| compound | system | theory | remark | result |
|---|---|---|---|---|
| dissociation of adsorbed CF2 into adsorbed CF and F on Co(0001) | - | r2SCAN+rVV10//rev-vdW-DF2 | not checked against measurements | reaction energy (each species adsorbed separately) -1.38 eV |
| TaCl2* + NH* formation from Ta(NH)Cl2* on the (10-11) plane of ε-TaN with a terminating N layer | - | RPBE//rev-vdW-DF2 | this method puts whole depositions too far uphill | reaction energy (each species adsorbed separately) 0.40 eV |
| bare WC(0001), ending in W | reaction SiMe3(NMe2) → SiMe3* + NMe2* (SiMe3(NMe2) = (dimethylamino)trimethylsilane), 0.88 nm² supercell | rev-vdW-DF2//r2SCAN+rVV10 | not checked against measurements | reaction energy (from the separated reactants to the adsorbed products, with the surface annealed) -2.15 eV |
| amorphous HfO2 with 6.7×10¹⁴ OH/cm² | reaction O-H* + HfCp(NMe2)3 → O-Hf(C5H5)(NMe2)2* + HNMe2 (HfCp(NMe2)3 = (cyclopentadienyl)tris(dimethylamido)hafnium) at a full inhibitor layer of methanesulfonic acid (bound by MeSO3H + OH* → CH3SO3* + H2O; 4.2 per nm²), 1.19 nm² supercell | ωB97M-V//r2SCAN+rVV10 | not checked against measurements; a product has no bond to the surface, and might desorb; a surface atom is drawn up, over an unknown barrier; one patch of a glass that a learned potential made | reaction energy (from the separated reactants to the adsorbed products) 0.27 eV; reaction energy (from the separated reactants to the separated products) 0.47 eV |
| the reaction CH3C(CH)C(CH2)CH3* + O* → CH3C(C)C(CH2)CH3* + OH* on Ru(10-15) | - | rev-vdW-DF2 | not checked against measurements | reaction energy (each species adsorbed separately) -0.39 eV |
| the reaction CH2CH(CH2)O* → CH2CH(CH)O* + H* on Mo(111) | - | RPBE//rev-vdW-DF2 | not checked against measurements | reaction energy (each species adsorbed separately) 0.09 eV |
| a-SiO2 surface, OH coverage 4.1 nm⁻² | reaction O-H* + O-SiH2I* → (O)2SiH2* + HI (later ligand exchange; following O-H* + SiH2I2 → O-SiH2I* + HI; the grafted Si is bonded to one O of the surface), 1.45 nm² surface cell | RPBE//r2SCAN+rVV10 | not checked against measurements; one patch of a glass that a learned potential made | reaction energy (to the separated products) 0.00 eV; reaction energy (to the adsorbed products, before desorption) 0.01 eV; desorption energy of the gaseous product -0.01 eV |
| mixed OH- and H-terminated Ge(100)-(2×1), one of each on every dimer, OH all on one side of the dimer row | reaction O-H* + SiH3(NiPr2) → O-SiH3* + HNiPr2 (first ligand exchange), 1.28 nm² surface cell | ωB97M-V//r2SCAN+rVV10 | not checked against measurements; the by-product is still bonded | reaction energy (from the separated reactants to the adsorbed products, before desorption) -0.60 eV |
| otherwise H-covered 4H-SiC(000-1) | reaction SiCl2(g) → SiCl2* (addition to dangling bonds; one Si atom bonds to the bare site) at a bare C atom, a neighbouring C bears H, 0.98 nm² cell | r2SCAN+rVV10 | not checked against measurements | reaction energy (from the separated reactants to the product) -2.59 eV |
| clean TiN(100) surface | reaction MeSO3H → CH3SO2* + HO* (MeSO3H = methanesulfonic acid), 1.16 nm² supercell | optB88-vdW//r2SCAN+rVV10 | not checked against measurements | reaction energy (from the separated reactants to the adsorbed products) -4.04 eV |
| dissociation of adsorbed WO2Br into adsorbed WO2 and Br on W(110) | - | rev-vdW-DF2 | this method puts whole depositions too far uphill | reaction energy (each species adsorbed separately) -0.68 eV |
| the reaction SiH3OCH(CH2N(CH3)2)(CH3)* → dmap* + SiH3* on Ni/Si-terminated NiSi(111) | dmap: 1-dimethylamino-2-propoxide | optB88-vdW//rev-vdW-DF2 | not checked against measurements | reaction energy (each species adsorbed separately) -1.17 eV |
| reaction SiC* → C* + Si* on Ru/Si-terminated CsCl-type RuSi(110) | - | optB88-vdW//rev-vdW-DF2 | not checked against measurements | reaction energy (each species adsorbed separately) 0.30 eV |
| reaction NH* → H* + N* on Mo/Si-terminated tetragonal MoSi2(110) | - | optB88-vdW//rev-vdW-DF2 | not checked against measurements | reaction energy (each species adsorbed separately) 0.10 eV |
| Si27C18O45H54 supercell representing low-k OSG (SiCOH) with 2 terminal methyls per 3 Si | reaction Si-O + HF → Si-F + H-O of one molecule with one Si-O bond, for one 1.64 Å Si–O bond selected for low transition-state energy, attacked Si coordinated by 3 O and 1 C, leaving O by 2 Si, Si–O–Si angle 127° | r2SCAN+rVV10 | this method missed its lab check on reaction energies; the glass is a bond-switching model | reaction energy (from the free gas and the empty glass, negative if favourable) -0.62 eV |
| reaction CH3C(CH2)CH2* → tmm* + H* on Si-terminated tetragonal WSi2(112) | tmm: trimethylenemethane | RPBE//rev-vdW-DF2 | not checked against measurements | reaction energy (each species adsorbed separately) -0.29 eV |
| C2H2* → 2 CH* on Al-terminated Al3Ta(110) | - | optB88-vdW//rev-vdW-DF2 | not checked against measurements | reaction energy (each species adsorbed separately) 0.04 eV |
| Si36N22C28H54 model of a-SiCN:H at 39 at% H | reaction Si-H + NH3 → Si-NH2 + H2 of one molecule with one Si-H bond, one typical 1.47 Å Si–H bond, bonded neighbours: 1 H and 3 N for the target Si, 1 Si for the outgoing H | r2SCAN+rVV10 | this method missed its lab check on reaction energies; the glass is a bond-switching model | reaction energy (from the free gas and the empty glass, with the by-product removed to the gas, negative if favourable) -0.38 eV |
| amorphous SiBCN with 8 at.% H (Si28B24N54C8H10 model) | reaction Si-C + HBr → Si-Br + H-C of one molecule with one Si-C bond, at one 1.77 Å bond picked for a low product, with the attacked Si bonded to 2 N and 1 C, and the leaving C to 1 B and 2 Si at angles of 110° and 117° to the bond | r2SCAN+rVV10 | this method missed its lab check on reaction energies; the glass is a bond-switching model; other bonds change too; this glass's gap and easiest reactions may be those of defects; the molecule splits at another bond first; the attacked bond doesn't fully break | reaction energy (from the free gas and the empty glass, negative if favourable) -2.67 eV |
| the reaction Al(N(CH3)2)2(Cp)* → Al(N(CH3)2)(Cp)* + N(CH3)2* on Al/Ir-terminated IrAl(110) | - | optB88-vdW//rev-vdW-DF2 | this method puts whole depositions too far uphill | reaction energy (each species adsorbed separately) 0.09 eV |
| fluorinated α-Al2O3(0001), with 15.3 F per nm² | ligand transfer F* + CCl4 → Cl* + CFCl3, which hands Cl to a top Al atom (originally bonded to 3 O and 3 F), 1.37 nm² cell | RPBE//r2SCAN+rVV10 | not checked against measurements; a surface atom is also pulled from its site | reaction energy (from the separated reactants to the adsorbed products, before desorption) 2.01 eV |
| amorphous Al3O3N | reaction Al-N + H2O → Al-OH + H-N of one molecule with one Al-N bond, mean over 3 typical bonds | rev-vdW-DF2 on r2SCAN+rVV10 geometries | the same calculation in r2SCAN+rVV10 missed its lab check on reaction energies; a learned potential made the glass; the search is unsure in glasses with a metal; many such bonds gave no path; at some sites the attacked bond doesn't fully break | reaction energy (from the free gas and the empty glass, negative if favourable) 0.57 eV |
| the reaction CH3OH* → CH3O* + H* on Si-terminated MnP-type RhSi(011) (axes b < a < c) | - | r2SCAN+rVV10//rev-vdW-DF2 | not checked against measurements | reaction energy (each species adsorbed separately) -0.81 eV |
| dissociation of adsorbed N2O into adsorbed NO and N on Ir(111) | - | r2SCAN+rVV10//rev-vdW-DF2 | not checked against measurements | reaction energy (each species adsorbed separately) -1.42 eV |